First-principles data

BeInAsTe [R3m, No. 160], temperature: 300, mass of: Be, mass: 65.4 | Boltzmann equation in r2SCAN+rVV10, with Be's mass set to 65.4 | average lattice thermal conductivity at room temperature (BTE, r2SCAN) with the atomic mass of one element changed 11.47 W/(m·K) | largest principal value of the r2SCAN BTE lattice thermal conductivity tensor at room temperature with the mass of one element artificially altered 12.00 W/(m·K) | lattice thermal conductivity along the least conductive direction at room temperature (BTE, r2SCAN, one element's atomic mass modified) 10.40 W/(m·K) | κL,max/κL,min at room temperature (r²SCAN, BTE, mass of one element modified) 1.15 | direction-averaged κL at room temperature without isotope scattering (r2SCAN phonon BTE, modified atomic mass for one element) 11.59 W/(m·K) | average frequency-normalised phonon broadening at room temperature from Boltzmann transport in r2SCAN with a modified mass for one element 1.05 %
Au3InO6 [R-3m, No. 166], temperature: 300, mass of: In, mass: 300.0 | Boltzmann equation in r2SCAN+rVV10, with In's mass set to 300 | average lattice thermal conductivity at room temperature (BTE, r2SCAN) with the atomic mass of one element changed 18.08 W/(m·K) | largest principal value of the r2SCAN BTE lattice thermal conductivity tensor at room temperature with the mass of one element artificially altered 26.33 W/(m·K) | lattice thermal conductivity along the least conductive direction at room temperature (BTE, r2SCAN, one element's atomic mass modified) 1.56 W/(m·K) | κL,max/κL,min at room temperature (r²SCAN, BTE, mass of one element modified) 16.86 | direction-averaged κL at room temperature without isotope scattering (r2SCAN phonon BTE, modified atomic mass for one element) 18.11 W/(m·K) | average frequency-normalised phonon broadening at room temperature from Boltzmann transport in r2SCAN with a modified mass for one element 0.67 %
delafossite copper(I) aluminate [R-3m, No. 166], temperature: 300, mass of: Cu, mass: 10.8 | Boltzmann equation in r2SCAN, with Cu's mass set to 10.8 | average lattice thermal conductivity at room temperature (BTE, r2SCAN) with the atomic mass of one element changed 62.45 W/(m·K) | largest principal value of the r2SCAN BTE lattice thermal conductivity tensor at room temperature with the mass of one element artificially altered 71.80 W/(m·K) | lattice thermal conductivity along the least conductive direction at room temperature (BTE, r2SCAN, one element's atomic mass modified) 57.77 W/(m·K) | κL,max/κL,min at room temperature (r²SCAN, BTE, mass of one element modified) 1.24 | direction-averaged κL at room temperature without isotope scattering (r2SCAN phonon BTE, modified atomic mass for one element) 63.04 W/(m·K) | average frequency-normalised phonon broadening at room temperature from Boltzmann transport in r2SCAN with a modified mass for one element 0.74 %
CuScTe2 [P3m1, No. 156], temperature: 300, mass of: Cu, mass: 107.9 | Boltzmann equation in r2SCAN, with Cu's mass set to 107.9 | average lattice thermal conductivity at room temperature (BTE, r2SCAN) with the atomic mass of one element changed 2.84 W/(m·K) | largest principal value of the r2SCAN BTE lattice thermal conductivity tensor at room temperature with the mass of one element artificially altered 3.05 W/(m·K) | lattice thermal conductivity along the least conductive direction at room temperature (BTE, r2SCAN, one element's atomic mass modified) 2.43 W/(m·K) | κL,max/κL,min at room temperature (r²SCAN, BTE, mass of one element modified) 1.26 | direction-averaged κL at room temperature without isotope scattering (r2SCAN phonon BTE, modified atomic mass for one element) 2.86 W/(m·K) | average frequency-normalised phonon broadening at room temperature from Boltzmann transport in r2SCAN with a modified mass for one element 3.66 %
CsRb2VTe4 [Pnma, No. 62], temperature: 300, mass of: Rb, mass: 132.9 | Boltzmann equation in r2SCAN+rVV10, with Rb's mass set to 132.9 | average lattice thermal conductivity at room temperature (BTE, r2SCAN) with the atomic mass of one element changed 0.26 W/(m·K) | largest principal value of the r2SCAN BTE lattice thermal conductivity tensor at room temperature with the mass of one element artificially altered 0.27 W/(m·K) | lattice thermal conductivity along the least conductive direction at room temperature (BTE, r2SCAN, one element's atomic mass modified) 0.25 W/(m·K) | κL,max/κL,min at room temperature (r²SCAN, BTE, mass of one element modified) 1.07 | direction-averaged κL at room temperature without isotope scattering (r2SCAN phonon BTE, modified atomic mass for one element) 0.26 W/(m·K) | average frequency-normalised phonon broadening at room temperature from Boltzmann transport in r2SCAN with a modified mass for one element 5.00 %
phenakite-type Be2GeO4, temperature: 300, mass of: Be, mass: 45.0 | Boltzmann equation in r2SCAN, with Be's mass set to 45 | average lattice thermal conductivity at room temperature (BTE, r2SCAN) with the atomic mass of one element changed 26.85 W/(m·K) | largest principal value of the r2SCAN BTE lattice thermal conductivity tensor at room temperature with the mass of one element artificially altered 37.00 W/(m·K) | lattice thermal conductivity along the least conductive direction at room temperature (BTE, r2SCAN, one element's atomic mass modified) 21.77 W/(m·K) | κL,max/κL,min at room temperature (r²SCAN, BTE, mass of one element modified) 1.70 | direction-averaged κL at room temperature without isotope scattering (r2SCAN phonon BTE, modified atomic mass for one element) 27.33 W/(m·K) | average frequency-normalised phonon broadening at room temperature from Boltzmann transport in r2SCAN with a modified mass for one element 0.79 %
zinc germanium dinitride [I-42d, No. 122], temperature: 300, mass of: Zn, mass: 40.0 | Boltzmann equation in r2SCAN, with Zn's mass set to 40 | average lattice thermal conductivity at room temperature (BTE, r2SCAN) with the atomic mass of one element changed 79.00 W/(m·K) | largest principal value of the r2SCAN BTE lattice thermal conductivity tensor at room temperature with the mass of one element artificially altered 89.48 W/(m·K) | lattice thermal conductivity along the least conductive direction at room temperature (BTE, r2SCAN, one element's atomic mass modified) 73.76 W/(m·K) | κL,max/κL,min at room temperature (r²SCAN, BTE, mass of one element modified) 1.21 | direction-averaged κL at room temperature without isotope scattering (r2SCAN phonon BTE, modified atomic mass for one element) 86.89 W/(m·K) | average frequency-normalised phonon broadening at room temperature from Boltzmann transport in r2SCAN with a modified mass for one element 0.65 %
CsTa3O8 [R-3c, No. 167], temperature: 300, mass of: Cs, mass: 300.0 | Boltzmann equation in r2SCAN, with Cs's mass set to 300 | average lattice thermal conductivity at room temperature (BTE, r2SCAN) with the atomic mass of one element changed 1.63 W/(m·K) | largest principal value of the r2SCAN BTE lattice thermal conductivity tensor at room temperature with the mass of one element artificially altered 2.47 W/(m·K) | lattice thermal conductivity along the least conductive direction at room temperature (BTE, r2SCAN, one element's atomic mass modified) 1.21 W/(m·K) | κL,max/κL,min at room temperature (r²SCAN, BTE, mass of one element modified) 2.04 | direction-averaged κL at room temperature without isotope scattering (r2SCAN phonon BTE, modified atomic mass for one element) 1.63 W/(m·K) | average frequency-normalised phonon broadening at room temperature from Boltzmann transport in r2SCAN with a modified mass for one element 1.34 %
ordered Na0.5Li0.5BaBS3 [P2_1/c, No. 14], temperature: 300, mass of: Na, mass: 108.0 | Boltzmann equation in r2SCAN, with Na's mass set to 108 | average lattice thermal conductivity at room temperature (BTE, r2SCAN) with the atomic mass of one element changed 0.57 W/(m·K) | largest principal value of the r2SCAN BTE lattice thermal conductivity tensor at room temperature with the mass of one element artificially altered 0.66 W/(m·K) | lattice thermal conductivity along the least conductive direction at room temperature (BTE, r2SCAN, one element's atomic mass modified) 0.45 W/(m·K) | κL,max/κL,min at room temperature (r²SCAN, BTE, mass of one element modified) 1.49 | direction-averaged κL at room temperature without isotope scattering (r2SCAN phonon BTE, modified atomic mass for one element) 0.57 W/(m·K) | average frequency-normalised phonon broadening at room temperature from Boltzmann transport in r2SCAN with a modified mass for one element 4.77 %
HfW3O8 [P3m1, No. 156], temperature: 300, mass of: Hf, mass: 28.0 | Boltzmann equation in r2SCAN, with Hf's mass set to 28 | average lattice thermal conductivity at room temperature (BTE, r2SCAN) with the atomic mass of one element changed 19.88 W/(m·K) | largest principal value of the r2SCAN BTE lattice thermal conductivity tensor at room temperature with the mass of one element artificially altered 22.73 W/(m·K) | lattice thermal conductivity along the least conductive direction at room temperature (BTE, r2SCAN, one element's atomic mass modified) 14.19 W/(m·K) | κL,max/κL,min at room temperature (r²SCAN, BTE, mass of one element modified) 1.60 | direction-averaged κL at room temperature without isotope scattering (r2SCAN phonon BTE, modified atomic mass for one element) 20.07 W/(m·K) | average frequency-normalised phonon broadening at room temperature from Boltzmann transport in r2SCAN with a modified mass for one element 0.82 %
CsInSe2 [C2/c, No. 15], temperature: 300, mass of: Cs, mass: 23.0 | Boltzmann equation in r2SCAN+rVV10, with Cs's mass set to 23 | average lattice thermal conductivity at room temperature (BTE, r2SCAN) with the atomic mass of one element changed 0.43 W/(m·K) | largest principal value of the r2SCAN BTE lattice thermal conductivity tensor at room temperature with the mass of one element artificially altered 0.52 W/(m·K) | lattice thermal conductivity along the least conductive direction at room temperature (BTE, r2SCAN, one element's atomic mass modified) 0.25 W/(m·K) | κL,max/κL,min at room temperature (r²SCAN, BTE, mass of one element modified) 2.11 | direction-averaged κL at room temperature without isotope scattering (r2SCAN phonon BTE, modified atomic mass for one element) 0.43 W/(m·K) | average frequency-normalised phonon broadening at room temperature from Boltzmann transport in r2SCAN with a modified mass for one element 7.17 %
CuAu3O6 [P1, No. 1], temperature: 300, mass of: Au, mass: 63.5 | Boltzmann equation in r2SCAN, with Au's mass set to 63.5 | average lattice thermal conductivity at room temperature (BTE, r2SCAN) with the atomic mass of one element changed 31.99 W/(m·K) | largest principal value of the r2SCAN BTE lattice thermal conductivity tensor at room temperature with the mass of one element artificially altered 42.50 W/(m·K) | lattice thermal conductivity along the least conductive direction at room temperature (BTE, r2SCAN, one element's atomic mass modified) 17.36 W/(m·K) | κL,max/κL,min at room temperature (r²SCAN, BTE, mass of one element modified) 2.45 | direction-averaged κL at room temperature without isotope scattering (r2SCAN phonon BTE, modified atomic mass for one element) 32.27 W/(m·K) | average frequency-normalised phonon broadening at room temperature from Boltzmann transport in r2SCAN with a modified mass for one element 0.52 %